[HISS] B2 AlPd (remark: without LO-TO splitting): top zone-centre optical mode = 233 cm⁻¹